gas-phase reaction Al(N(CH3)2)2(MeCp) → Al(N(CH3)2)(MeCp) + N(CH3)2
functional: a collision-limit estimate on CCSD(T)//PBE0-D3(BJ) with Lindemann falloff
remark: not checked against measurements
common logarithm of an upper bound to k in s⁻¹ at 300 °C, N2 bath gas at 100 Pa: -12.2

surface-bound CHC layer on (010)-oriented ScSi with scandium–silicon termination (unit cell with c < a < b), supercell area of 1.16 nm²
functional: rev-vdW-DF2
remark: not checked against measurements; the surface itself rearranges; at best metastable in rev-vdW-DF2; lies above a mixture of thinner and denser layers in rev-vdW-DF2
average formation energy per adsorbate with respect to CH4 and H2 gases, 8.6 adsorbates/nm²: 3.59 eV

CuAu-ordered GaAlAs2 (P-4m2), Si on Al's site, an ordered alloy, with the pure elements as reservoirs
functional: HSE06 hybrid DFT
remark: not checked against measurements
formation energy for EF in the middle of the band gap: 1.29 eV
favored charge state for the Fermi level at the gap center: 1 e
energy of formation for net charge +1 with the electron chemical potential at the VBM: 0.37 eV

bare Ir(111), Cl atom (bonded to Al) of intact adsorbed AlCl3, coverage 0.98 per nm²
functional: r2SCAN ΔSCF on r2SCAN+rVV10 geometries
remark: its lab check passed, but had no case like this
chlorine 2p3/2 electron binding energy below the Fermi level after calibration against a single experimental peak: 198.15 eV